Q: What does DFT-PBEsol give for Cl on the O site (next to 1 Cu) in orthorhombic Ba₂CuO₃ (No. 71) (1 of 15 replaced)?
A: The average DOS within approximately ±0.4 eV of the Fermi level is 0.171 states/eV per atom.

Q: What does AM05 give for Cd on the Ga site in tetragonal Cu₂InGaSe₄ (No. 121) (1 of 4 replaced)?
A: The energy of substitution is 0.61 eV.

Task: estimate the BEEF-vdW result for the (001) surface of Ga4SiO8 (C2/m) (22.6 Å film).
Answer: calculated band-gap energy 1.31 eV

Task: estimate the MACE-MPA-0 (machine-learned potential) result for VW3Co4Ge4 (Pm).
Answer: bulk modulus B_0 229 GPa